First-principles data

clean Mo(110) surface, bis(tert-butylimido)bis(dimethylamido)molybdenum adsorbed on a full inhibitor layer of butanal (bound by butanal → C4H7O* + ½ H2; 5.9 per nm²), less one molecule per cell,, 1.54 nm² cell; transition-state theory on r2SCAN+rVV10 (remark: not checked against measurements; with estimated vibrations); decadic logarithm of the molecular desorption rate constant in s⁻¹ at 150 °C: 12.3
P42/nmc tetragonal HfO<sub>2</sub>, Gd on 6.25% of cation sites, compensating O vacancies on 1.56% of O sites, clamped to the polar phase's (001) plane at +3% biaxial strain, in its own lowest orientation, one quasi-random Hf30Gd2O63 cell; DFT-r2SCAN (remark: the same calculation in r2SCAN+rVV10 missed its lab check; the tetragonal cell is distorted, and is tetragonal only on average); mean static k value at fixed strain: 25.9; out-of-plane static permittivity at fixed strain, fourfold axis in plane: 27.7; minimum principal static dielectric constant (clamped, constant strain): 17.5; intermediate principal clamped static permittivity ε^S: 27.2; highest principal component of the static clamped-strain permittivity: 33.1
amorphous InGaZnO4, Zn atom (bonded to 5 O; 3.46 Å from the defect) at an O vacancy (charge +2; the missing O was bonded to 1 In and 2 Zn; nearest metals In at 2.2 Å, Zn at 2.4 Å, Zn at 2.5 Å, Ga at 2.7 Å and Ga at 2.8 Å); DFT-r2SCAN (remark: such values missed their lab check; a learned potential made the glass); nuclear quadrupole coupling constant C_Q of ⁶⁷Zn: 24.7 MHz; EFG asymmetry parameter η: 0.88
diamond cubic Si, (N<sub>i</sub>–C<sub>i</sub>) defect complex, charge -1, atom: Si with 1 N at 1.74 Å, 1 C at 1.80 Å and 3 Si at 2.31 to 2.45 Å, 1.7 Å from the defect; PBEsol ΔSCF on r2SCAN geometries (remark: such values missed their lab check; one k-point can split like atoms by about 0.3 eV; the frozen core may make Si's shifts 10 to 20% too large); Si 2p core-level shift (CLS) referenced to the ideal bulk crystal: -0.16 eV
beta-Si<sub>3</sub>N<sub>4</sub>, Y<sub>Si</sub>, charge +1, spin 1, about Cs symmetry, nucleus: Si with 4 N at 1.70 to 1.78 Å, 1.78 Å from the atom with the most spin; DFT-HSE06 (remark: the isotropic part lacks core polarization); isotropic ²⁹Si hyperfine parameter A<sub>iso</sub>: 21.2 MHz; ²⁹Si anisotropic hyperfine parameter b (with A∥ = a + 2b): -0.76 MHz
half-Heusler MgPtSb in F-43m, r2SCAN structure; LAK + Boltzmann transport with a constant mean free path (remark: the same calculation in r2SCAN missed its lab check); ordinary low-field Hall coefficient R<sub>H</sub> at 295 K (negative for electrons): 2.55 ×10⁻¹⁰ m³/C
a-HfO<sub>2</sub> (6.7 OH/nm²), reaction OH* + AcOH → OAc* + H2O (AcOH = acetic acid), 1.19 nm² cell, gas at 10 Pa; transition-state theory on rev-vdW-DF2//r2SCAN+rVV10 (remark: this method missed its lab check on sticking probabilities; one patch of a glass that a learned potential made; with estimated vibrations); Arrhenius activation energy referenced to the adsorbed state at 250 °C: 0.20 eV; log10(k/s⁻¹) from the adsorbed state at 250 °C: 11.3; base-10 logarithm of the reactive sticking coefficient, 250 °C: 0.0
4H-SiC, Mg<sub>C</sub>, 4H polytype, quasi-cubic (k) C site, charge +2, 2 unpaired electrons, Mg relaxed off the site, no free-carrier scattering, averaged over directions; HSE06 (partly with r2SCAN force constants) + T-matrix and Boltzmann transport (remark: the same calculation in r2SCAN missed its lab check on dopants that give free carriers; the defect's scattering is probably a little low; leaves out scattering by the defect's spin or reorientation; may not be converged in the phonon mesh; from a small supercell, whose images affect the defect strongly); lattice thermal conductivity at room temperature for a defect concentration of 1 × 10¹⁷ cm⁻³: 468 W m-1 K-1; κ<sub>ph</sub> (T = 300 K, n<sub>def</sub> = 1 × 10¹⁸ cm⁻³): 447 W m-1 K-1; κ<sub>lat</sub>(300 K) at a defect concentration of 1×10¹⁹ cm⁻³: 344 W m-1 K-1; κ<sub>L</sub> at room temperature with 1 × 10²⁰ defects/cm³: 164 W m-1 K-1
NH3 adsorbed on bare MgO(100), coverage 0.71 per nm², intact; r2SCAN+rVV10; ΔE<sub>ads</sub> (negative means binding): -0.67 eV
pseudomorphic V on Ir(110), 1 monolayer; r2SCAN+rVV10; vacuum level relative to the Fermi level: 3.69 eV; nearest-neighbour distance between first-layer atoms and substrate Ir atoms: 2.51 Å; net atomic charge from Bader analysis, per first-layer atom: 1.01 e; abs(m<sub>s</sub>) per atom in the topmost layer, Hirshfeld partitioning: 1.61 μB; d-band centre of the outermost atomic layer, referenced to the Fermi energy: 0.31 eV
free pair of neutral phosphorus and gold atoms, lowest electronic state found, relative to the separate atoms; scalar-relativistic PBE0 (remark: not checked against measurements); interaction energy at a separation of 0.6 Å: 935.2 eV; interaction energy at a separation of 0.7 Å: 556.6 eV; interaction energy at a separation of 0.8 Å: 343.1 eV; interaction energy at a separation of 0.9 Å: 211.2 eV; interaction energy at a separation of 1 Å: 130.2 eV; interaction energy at a separation of 1.1 Å: 80.40 eV
the gas-phase dissociative electron attachment e⁻ + BCpCl2 → BCpCl + Cl⁻; CCSD(T)//ωB97X-D3(BJ) (remark: not checked against measurements); E<sub>th</sub> (thermochemical, 0 K): 1.58 eV
gaseous GeMe3(OPh)⁻, doublet, anion of: trimethyl(phenoxy)germane; ωB97X-D3(BJ) (remark: the ion is at best metastable); E<sub>ZPE</sub>: 5.482 eV
gas-phase dissociation HfMe(OMe) → HfMe + OCH3; PBE0-D3(BJ)//ωB97X-D3(BJ) (remark: not checked against measurements); ΔE<sub>diss</sub>(0 K): 4.98 eV
methylated amorphous SiO2 (a model of SiOCH), with 2.8 Si-CH3 and 1.4 OH per nm², reaction CF3COOH → O2CCF3* + H* (opening one of the surface's Si-O bonds), 1.45 nm² cell; rev-vdW-DF2//r2SCAN+rVV10 (remark: not checked against measurements; one patch of a glass that a learned potential made; the slab may have a lower form); ΔE<sub>rxn</sub> (separated reactants → adsorbed products): 0.17 eV
wurtzite ZnO with Cd on 4.17% of the cation sites, stress-free, one quasi-random Zn46Cd2O48 cell; r2SCAN+rVV10 (remark: not checked against measurements); longitudinal bulk acoustic wave velocity along the c axis, open circuit: 6.38 km s⁻¹